Simulation summary

NaBeBN2 (Fmmm) | HSE06 | theoretical least direct gap 4.63 eV
NaLiPb2Te3 (R3m) | r2SCAN | static permittivity 52.2
SrCuSn2 (Cmcm) | r2SCAN | share of sunlight that a flat surface absorbs 45 % | plasmonic quality −ε1/ε2 at 633 nm 0.00 | reflectance at 633 nm 49 % | transmittance of daylight through a film 10 nm thick 29 %
Y2SiI (Fd-3m) | r2SCAN | energy of formation -1.04 eV/atom
Sr2YSbO6 (Fm-3m) | r2SCAN | electronic permittivity 3.67 | lowest optical vibration at Γ -170 cm⁻¹ | highest vibration at Γ, with the longitudinal shift 819 cm⁻¹
Nb5V8 (R3m) | PBE | theoretical band gap 0.00 eV
NaBeF3 (sodium trifluoroberyllate) (Cc) | HSE06 | theoretical least direct gap 8.94 eV
WOSCl (C2/m) | r2SCAN+rVV10 | net moment 0.00 μB/atom
KAlTiO4 (Pnn2) | PBEsol | net moment 0.00 μB/atom
LaRu3B2 (P6/mmm) | r2SCAN | net moment 0.00 μB/atom
Na3HS (R-3c) | r2SCAN | density 1.95 g/cm³ | energy above competing phases 51 meV/atom | cohesive energy 2.53 eV/atom
CaBi2Br2 (R-3m) | r2SCAN+rVV10 | energy of formation -1.33 eV/atom
LaIn3Te4 (Pm-3m) | isotropic Eliashberg theory in PBEsol | superconducting temperature by isotropic Eliashberg theory 1.7 K
CaP4 (P21/c) | r2SCAN | net moment 0.00 μB/atom
CoTeCl (C2/m) | r2SCAN+rVV10 | density 5.73 g/cm³ | energy above competing phases 123 meV/atom | cohesive energy 3.45 eV/atom
SmAuAs2 (P4/nmm) | r2SCAN+rVV10 | volume 20.8 Å³/atom